Computed values

## CaTi2SnO6 in Pmn21, (010) face
r2SCAN results
surface energy: 0.80 J/m²

## YAuO3 in Pbcm, (111) surface
r2SCAN results
surface energy: 1.04 J/m²

## MgMo2O4 in Fd-3m, (101) surface
r2SCAN+U results
surface energy: 1.84 J/m²

## Dy2Se2S in Immm, (010) face
r2SCAN+rVV10 results
surface energy: 0.62 J/m²

## Y2Se in Cmcm, (001) surface
r2SCAN results
surface energy: 0.74 J/m²

## Hf2CuGe4 in Cmcm, (061) face
r2SCAN results
surface energy: 1.35 J/m²

## CdPbGeAsP in P1, (100) surface
r2SCAN results
surface energy: 0.43 J/m²

## β-VTeO4 in P21/c, (010) surface
r2SCAN results
surface energy: 0.42 J/m²